Computed values

## SnGe (P63mc, hexagonal)
GFN1-xTB (tight binding) results
energy relative to the P2 structure: 155.6 meV/atom